Simulation summary

S8TaZr3 (R-3m), neutral S_i, 24-atom host supercell
functional: HSE06+D3(BJ)
N(E) within ~0.4 eV of EF: 0.277 states/eV per atom

GaRhSb (F-43m)
functional: PBEsol
N(E) within ~0.4 eV of EF: 0.397 states/eV per atom

MoSiTi (P31m), Nb_Ti, site fraction 1/9
functional: HSE06
N(E) within ~0.4 eV of EF: 0.557 states/eV per atom

Sn6CGe5 (P1), P substituting for Ge (site 5 of 5), 1 in 10
functional: LDA
N(E) within ~0.4 eV of EF: 0.189 states/eV per atom

AlCo2Fe (Fm-3m), Li_Fe, site fraction 1/8
functional: HISS
N(E) within ~0.4 eV of EF: 0.312 states/eV per atom
spin polarisation in the vicinity of the Fermi level: -27.65 %
net μ_spin per cell: 46.05 Bohr magnetons
maximum local spin moment: 3.357 Bohr magnetons

BaPd5 (P6/mmm), Au_Pd (8-fold site), site fraction 1/30
functional: GAM
N(E) within ~0.4 eV of EF: 0.861 states/eV per atom

Mg2Pt5P2 (P4/mmm)
functional: HSE03
N(E) within ~0.4 eV of EF: 0.196 states/eV per atom

As5Ca8P (I-4)
functional: TM
N(E) within ~0.4 eV of EF: 0.673 states/eV per atom

Sn4S7Te (Pm), neutral Sn vacancy (site 4 of 4), 24-atom cell
functional: OFR2
N(E) within ~0.4 eV of EF: 0.079 states/eV per atom

Au3Ge4InSr2 (P-4m2)
functional: r²SCAN
N(E) within ~0.4 eV of EF: 0.287 states/eV per atom

TiS (P63/mmc), Ta substituting for Ti, 1 in 18
functional: rev-vdW-DF2
N(E) within ~0.4 eV of EF: 0.624 states/eV per atom

Ca2O7Ru2 (Imma)
functional: N12
N(E) within ~0.4 eV of EF: 0.614 states/eV per atom
spin polarisation in the vicinity of the Fermi level: 3.77 %
maximum local spin moment: 1.251 Bohr magnetons

AlSc2Y (P4mm), Sn_Al, site fraction 1/8
functional: r²SCAN+rVV10
N(E) within ~0.4 eV of EF: 1.114 states/eV per atom

LaPt4Ge12 (Im-3), neutral Pt interstitial, 34-atom cell
functional: HSE06
N(E) within ~0.4 eV of EF: 0.292 states/eV per atom

Cu4Sc3Sn2 (P31m)
functional: r²SCAN
N(E) within ~0.4 eV of EF: 0.543 states/eV per atom

Mo5Ta4 (I4/mmm)
functional: HISS
N(E) within ~0.4 eV of EF: 0.531 states/eV per atom

LaAuGa2Al4 (P4/mmm), Hg substituting for Au, 12.5% Hg
functional: r²SCAN-L
remark: doubtful
N(E) within ~0.4 eV of EF: 0.293 states/eV per atom

CrMnRh6 (P-6m2), neutral V_Rh (site 2 of 2), 24-atom host supercell
functional: PBEsol
remark: doubtful
N(E) within ~0.4 eV of EF: 1.138 states/eV per atom
spin polarisation in the vicinity of the Fermi level: 9.33 %
net μ_spin per cell: 4.605 Bohr magnetons
maximum local spin moment: 2.803 Bohr magnetons

Al7Ti6 (R-3m), neutral Al_Ti (16-fold site), 52-atom host supercell
functional: HSE12s
N(E) within ~0.4 eV of EF: 0.404 states/eV per atom

Ba2CaO6Ru (I4/m)
functional: PBEsol
remark: not the ground state
N(E) within ~0.4 eV of EF: 0.413 states/eV per atom
spin polarisation in the vicinity of the Fermi level: 58.75 %
isotropic shear modulus μ (Hill approximation): 40.94 GPa
VRH Young's modulus: 110.4 GPa
single-crystal elastic constant C11: 192.0 GPa
single-crystal elastic constant C12: 94.72 GPa

AlPd3 (P4/mbm), Zn_Al, site fraction 1/8
functional: r²SCAN
N(E) within ~0.4 eV of EF: 0.591 states/eV per atom

Hf2RuAl3 (R-3m), neutral Al vacancy, 24-atom cell
functional: HSE06
N(E) within ~0.4 eV of EF: 0.616 states/eV per atom

Pd3Se2 (Cmcm), Cl_Se (8-fold site), site fraction 1/12
functional: r²SCAN
N(E) within ~0.4 eV of EF: 0.566 states/eV per atom

Au7Ba2Bi (P-4m2), Pb_Bi, site fraction 1/4
functional: r²SCAN
N(E) within ~0.4 eV of EF: 0.326 states/eV per atom

Co6HfSi6Zr2 (Fmmm)
functional: r²SCAN+rVV10
N(E) within ~0.4 eV of EF: 0.481 states/eV per atom

Sc3Si5 (P1), neutral V_Sc (8-fold site), 32-atom host supercell
functional: PBEsol
N(E) within ~0.4 eV of EF: 0.364 states/eV per atom

CoCu3In6 (P3m1), neutral Cu interstitial, 30-atom cell
functional: LDA
N(E) within ~0.4 eV of EF: 0.339 states/eV per atom

AlO4W (Cmmm)
functional: WC
remark: doubtful: the cell's symmetry or starting geometry may have kept it from a lower structure
N(E) within ~0.4 eV of EF: 0.198 states/eV per atom

Al4Ca2IrPt3 (P-4m2), neutral Al_i, 30-atom host supercell
functional: r²SCAN
N(E) within ~0.4 eV of EF: 0.389 states/eV per atom

Ge4La2Rh3Zn (P-4m2)
functional: PBEsol
N(E) within ~0.4 eV of EF: 0.619 states/eV per atom

MnPd5 (C2/m)
functional: BLYP
remark: not the ground state
N(E) within ~0.4 eV of EF: 1.181 states/eV per atom
spin polarisation in the vicinity of the Fermi level: 15.57 %
maximum local spin moment: 3.901 Bohr magnetons

Cu2GeS3 (Imm2), As_S (next to 3 Cu and 1 Ge), site fraction 1/15
functional: LDA
N(E) within ~0.4 eV of EF: 0.214 states/eV per atom